Computed values

PdCaF6 in P-31c by r²SCAN -> strongest IR peak position 582 1/cm, maximum IR mode intensity 534 km/mol, sum of infrared (IR) band intensities 2057 km/mol, largest ωLO among the polar modes 663 1/cm
Ca4LiB3N6 in Im-3m by r²SCAN -> strongest IR peak position 1762 1/cm, maximum IR mode intensity 4864 km/mol, sum of infrared (IR) band intensities 10956 km/mol, largest ωLO among the polar modes 1795 1/cm
NiKCl3 in P63cm by r²SCAN+U and HSE06 -> strongest IR peak position 255 1/cm, maximum IR mode intensity 177 km/mol, sum of infrared (IR) band intensities 572 km/mol, largest ωLO among the polar modes 284 1/cm
VNa5O5 in Pbcm by r²SCAN -> strongest IR peak position 800 1/cm, maximum IR mode intensity 841 km/mol, sum of infrared (IR) band intensities 4134 km/mol, largest ωLO among the polar modes 898 1/cm